Simulation summary

- an O vacancy with added S near the interface of amorphous Al2O3 on amorphous InGaZnO4, 0.4 Å into the amorphous Al2O3 from interface 2: HSE06 (remark: one site in one model; the glass itself may hold the carrier; includes a wider rearrangement of the stack; this method missed its lab check) transition level above valence band of amorphous InGaZnO4 (+2/0) 2.61 eV
- an O vacancy with added N near the interface of amorphous SiO2 on amorphous InGaZnO4, 1.2 Å into the amorphous InGaZnO4 from interface 2: HISS (remark: one site in one model; the glass itself may hold the carrier; includes a wider rearrangement of the stack; the same calculation in HSE06 missed its lab check) transition level above valence band of amorphous InGaZnO4 (+3/+2) 0.32 eV